Computed values

formula & space group & system & method & remark & smallest-magnitude principal value of the ¹³C hyperfine tensor [MHz] & intermediate-magnitude principal value of the ¹³C hyperfine tensor [MHz] & A(¹³C) principal value (largest in magnitude) [MHz] & core-polarization contribution to the ¹³C isotropic hyperfine coupling constant [MHz] \\
\hline
4H-SiC & P63mc & Ga on Si's site next to Ti on Si's site, 4H polytype, charge 0, spin 1/2, on the hexagonal site of Si and the quasi-cubic site of Si, about Cs symmetry, nucleus: C with 4 Si at 1.87 to 1.89 Å, 2.99 Å from the atom with the most spin, mean of 2 alike & HSE06 & probably depends on the cell's size & -0.61 & -0.91 & 8.32 & -3.46 \\
cubic diamond (C) & - & substitutional titanium dopant (TiC), charge +1, spin 1/2, about C1 symmetry, nucleus: C with 4 C at 1.52 to 1.55 Å, 3.86 Å from the atom with the most spin, the lower in isotropic coupling's size of 2 such & HSE06 & - & 10.8 & 10.9 & 23.4 & -4.15 \\